Calculated properties

| Compound | Symmetry | Method | Average distance from As to the nearest atom [Å] | Average distance from P to the nearest atom [Å] |
|---|---|---|---|---|
| In4BAsP2Sb2 | Cm | DFT (r2SCAN) | 2.616 | 2.256 |